Computed values

At the r²SCAN level, the (10-10) surface of D019 WIr3 in P63/mmc (9.5 Å film) shows a mean distance to the nearest neighbour of 2.662 Å, a distance between the film's outermost nuclei of 7.740 Å and a shortest distance between two atoms of 2.637 Å. At the GGA-PBEsol level, a (110) slab of TiRuFeAl in #216 (4.2-Å-thick slab) shows a mean distance to the nearest neighbour of 2.409 Å, a distance between the film's outermost nuclei of 2.408 Å and a shortest distance between two atoms of 2.363 Å. According to HSE, a (010) slab of Rb2P2MnS6 in #14 (12.2-Å-thick slab) has a mean distance to the nearest neighbour of 2.317 Å, a distance between the film's outermost nuclei of 10.42 Å and a shortest distance between two atoms of 2.011 Å. At the HSE06+D3 level, a 2D form of CdBr2 in #166 (number of layers: 4) shows a mean distance to the nearest neighbour of 2.792 Å, a height between the outermost atoms of 22.63 Å and a mean spacing of the layers of 6.504 Å. At the r²SCAN level, a (11-20) slab of PtAg2Cu3 in #160 (8.1-Å-thick slab) shows a mean distance to the nearest neighbour of 2.529 Å, a distance between the film's outermost nuclei of 7.181 Å and a shortest distance between two atoms of 2.401 Å. At the HSE level, a (110) slab of SrSn2Te3 in #26 (4.0-Å-thick slab) shows a mean distance to the nearest neighbour of 2.945 Å, a distance between the film's outermost nuclei of 2.668 Å and a shortest distance between two atoms of 2.833 Å. At the GGA-PBEsol level, a slab model of the (010) surface of MgLa2IrO6 (thickness ~8 Å, Se replacing the outermost O atoms) shows a mean distance to the nearest neighbour of 2.126 Å, a height between the outermost atoms of 9.710 Å and a distance from a replaced site to the nearest atom of the rest of the film of 2.306 Å. At the r²SCAN+D3(BJ) level, a 2D form of AlTe in #12 (number of layers: 2) shows a mean distance to the nearest neighbour of 2.603 Å, a height between the outermost atoms of 13.47 Å and a mean spacing of the layers of 7.811 Å. At the r²SCAN level, a (10-11) slab of AuAg4 in #166 (9.9-Å-thick slab) shows a mean distance to the nearest neighbour of 2.832 Å, a distance between the film's outermost nuclei of 9.149 Å and a shortest distance between two atoms of 2.807 Å. At the r²SCAN level, a (010) slab of Cd5ZnO6 in #12 (9.8-Å-thick slab) shows a mean distance to the nearest neighbour of 2.208 Å, a distance between the film's outermost nuclei of 8.054 Å and a shortest distance between two atoms of 2.054 Å. At the HSE level, the (100) surface of NaMg2AlS4 in I-42m (6.0 Å film) shows a mean distance to the nearest neighbour of 2.356 Å, a distance between the film's outermost nuclei of 5.475 Å and a shortest distance between two atoms of 2.195 Å. According to r²SCAN, the (001) surface of Hf5N4 in I4/m (9.1 Å film) has a mean distance to the nearest neighbour of 2.191 Å, a distance between the film's outermost nuclei of 6.993 Å and a shortest distance between two atoms of 2.164 Å. At the HSE level, a (11-20) slab of BeCdSSe in #156 (5.7-Å-thick slab) shows a mean distance to the nearest neighbour of 2.213 Å, a distance between the film's outermost nuclei of 4.553 Å and a shortest distance between two atoms of 2.048 Å. At the r²SCAN level, the (100) surface of La3RhAu in Cmcm (8.2 Å film) shows a mean distance to the nearest neighbour of 2.822 Å, a distance between the film's outermost nuclei of 6.160 Å and a shortest distance between two atoms of 2.710 Å. According to r²SCAN, a (11-20) slab of KNbO3 in #148 (10.9-Å-thick slab) has a mean distance to the nearest neighbour of 2.049 Å, a distance between the film's outermost nuclei of 10.67 Å and a shortest distance between two atoms of 1.773 Å. According to r²SCAN, a (100) slab of KAgF3 in #62 (12.3-Å-thick slab) has a mean distance to the nearest neighbour of 2.191 Å, a distance between the film's outermost nuclei of 11.24 Å and a shortest distance between two atoms of 2.020 Å. According to r²SCAN, the (100) surface of BaSr8Ca4 in I4/m (22.1 Å film) has a mean distance to the nearest neighbour of 4.080 Å, a distance between the film's outermost nuclei of 21.87 Å and a shortest distance between two atoms of 3.959 Å. According to r²SCAN, a (100) slab of TlSe-type In0.5Ga0.5Se (8.1-Å-thick slab) has a mean distance to the nearest neighbour of 2.516 Å, a distance between the film's outermost nuclei of 6.518 Å and a shortest distance between two atoms of 2.406 Å. At the r²SCAN level, a (110) slab of Cs2TlRuF6 in #225 (9.8-Å-thick slab) shows a mean distance to the nearest neighbour of 2.265 Å, a distance between the film's outermost nuclei of 8.907 Å and a shortest distance between two atoms of 1.957 Å. At the GGA-PBEsol level, a (010) slab of Au3InSbBi in #11 (8.2-Å-thick slab) shows a mean distance to the nearest neighbour of 2.779 Å, a distance between the film's outermost nuclei of 6.701 Å and a shortest distance between two atoms of 2.673 Å. According to HSE, a (110) slab of Cs2RbGaF6 in #225 (6.5-Å-thick slab) has a mean distance to the nearest neighbour of 2.185 Å, a distance between the film's outermost nuclei of 5.112 Å and a shortest distance between two atoms of 1.863 Å. According to r²SCAN, a (11-20) slab of Hf4CN3 in #164 (7.9-Å-thick slab) has a mean distance to the nearest neighbour of 2.155 Å, a distance between the film's outermost nuclei of 6.312 Å and a shortest distance between two atoms of 2.061 Å. According to r²SCAN, the (110) surface of Sc2Zr2Ag in I4/mmm (9.0 Å film) has a mean distance to the nearest neighbour of 2.943 Å, a distance between the film's outermost nuclei of 6.813 Å and a shortest distance between two atoms of 2.870 Å. According to r²SCAN, the (010) surface of PtNiGe2 in P21/m (9.0 Å film) has a mean distance to the nearest neighbour of 2.364 Å, a distance between the film's outermost nuclei of 7.271 Å and a shortest distance between two atoms of 2.286 Å.